AuTlAl₄ [P4/mmm, tetragonal] | DFT (PBE) | volume 21.0 Å³/atom
LaIO₄ [C222₁, orthorhombic] | r²SCAN+rVV10 | volume 15.8 Å³/atom
KNaTeS₂ [Cmc2₁, orthorhombic] | r²SCAN+rVV10 | volume 26.0 Å³/atom
Li8OF3 [R-3m] | r²SCAN+rVV10 | volume 12.2 Å³/atom